Simulation summary

[r2SCAN] GaInLi2Te4 (I-4): V/N = 31.7 Å³/atom
[B3PW91] K2Mg2PBi (P4mm): calculated E_gap = 1.79 eV
[LDA] Ge5S2Se2Te (R3m): V/N = 21.3 Å³/atom
[vdW-DF3-opt2] WTa2S5Te (P3m1): N(E) within ~0.2 eV of EF = 0.826 states/eV per atom
[PBEsol+D3(BJ)] Ga2SnI6 (R3): V/N = 35.2 Å³/atom
[mTASK] half-Heusler CoVGe: electron band mass = 0.47 m_e
[r2SCAN] CdMgRb2F6 (Fm-3m), +2.25% biaxial strain in the (001) plane: static k value = 7.7
[PBEsol] Fe3SnAl2 (P4/mmm), on the lattice of Fe3GaAl2: magnetic moment per atom = 0.18 Bohr magnetons per atom
[HSE06+D3(BJ)] ZrSSe (P3m1): V/N = 22.6 Å³/atom
[MACE-MPA-0 (machine-learned potential)] In2Sc4C (I4/mmm): V/N = 21.6 Å³/atom
[optPBE-vdW] Ru4NbHfTi2 (P4/mmm): N(E) within ~0.2 eV of EF = 0.623 states/eV per atom
[HSE06] AlAu2Hf (Fm-3m): calculated E_gap = 0.00 eV
[GAM] HgCd3Se4 (P-43m): V/N = 31.8 Å³/atom
[rVV10] copper trifluoride (C2/m), -1.6% biaxial strain in the (001) plane: V/N = 12.3 Å³/atom
[N12] SnNbSe2 (P-6m2): N(E) within ~0.4 eV of EF = 0.432 states/eV per atom
[r2SCAN] In4ZnAs4S (R3m) (remark: without LO-TO splitting): ω_max(Γ) = 306 1/cm
[LDA] Pb5C3Ge2 (I-4m2) (remark: doubtful: it includes the strain energy of another functional's geometry): heat of formation = 1.12 eV per atom
[PBEsol] Cu4S3O (I-42m), at 5 GPa (remark: without LO-TO splitting): ω_max(Γ) = 434 1/cm
[r2SCAN0] In2ZnLi2Se4S (Cm): calculated E_gap = 3.35 eV
[r2SCAN] MoRbSeO6 (P312), +1% uniaxial strain along [11-20]: V/N = 15.9 Å³/atom
[PET-OMAD-S (machine-learned potential)] Mg2Cu2Sr3P4 (P-3m1): heat of formation = -0.90 eV per atom
[PBEsol] InCd2PN4 (Pmn21): heat of formation = -0.15 eV per atom
[HSE06] B7P4Sb3 (R3m): calculated smallest direct gap = 1.756 eV
[r2SCAN] PbLaSbO6 (P312): unit-cell edge length a = 5.470 Å, c-axis length = 5.180 Å, mass density = 6.975 g/cm^3, average nearest-neighbour interatomic distance = 2.069 Å, shortest Pb–X distance (X in the first shell) = 2.171 Å, largest Pb–ligand distance in the first coordination shell = 2.171 Å
[r2SCAN] Pb4STe3 (C2/m), -1.5% uniaxial strain along [010]: V/N = 32.4 Å³/atom
[r2SCAN] AlIn2N3 (P3m1), -1% uniaxial strain along [0001]: energy difference ΔE with respect to the unstrained lattice = 1.307 meV atom⁻¹, uniaxial normal stress (compression negative) = -2.832 GPa
[r2SCAN] Ag2Pt5Cu (I4/mmm) (remark: doubtful: the k-mesh, or the interpolation on it, may be too coarse): N(E) within ~0.2 eV of EF = 0.633 states/eV per atom
[LDA] hcp metallic silver (P63/mmc), +1% biaxial strain in the (11-20) plane: N(E) within ~0.2 eV of EF = 0.272 states/eV per atom, mean Fermi speed = 13.75 10⁵ m/s, energy difference ΔE with respect to the unstrained lattice = 1.913 meV atom⁻¹, average of the two in-plane principal stresses (tension taken as positive) = 2.096 GPa
[PET-OMat-S (machine-learned potential)] VTi (Imma) (remark: without LO-TO splitting): ω_max(Γ) = 275 1/cm
[HSE06] MgAs2O6 (P-31m), -2.4% uniaxial strain along [11-20], other dimensions held (remark: without LO-TO splitting): ω_max(Γ) = 791 1/cm
[r2SCAN] Zr4Ti2N3 (Cm) (remark: doubtful): electron-phonon coupling constant λ = 0.385, electron mean free path at room temperature = 3.148 nm
[v2-sregTM] IrTiGe (P-6m2), +0.75% uniaxial strain along [0001]: N(E) within ~0.2 eV of EF = 0.706 states/eV per atom, mean Fermi speed = 3.988 10⁵ m/s